| Formula | System | Method | Result | experimental value |
|---|---|---|---|---|
| La4Ga2O9 cuspidine | (20-1)-oriented surface | r2SCAN meta-GGA | surface energy γ 1.02 J/m² | - |
| cubic nickel oxide | - | r²SCAN+U | crystal density 6.78 g/cm³; energy relative to competing phases -93 meV per atom | density 6.72 g/cm³ (298 K) |